(010) orthorhombic intermetallic Ru₃Ga₂Al surface (No. 65), 19.0 Å thick | r2SCAN+SOC | density of electronic states g(E) within roughly 0.2 eV on either side of the Fermi level 0.900 states/eV per atom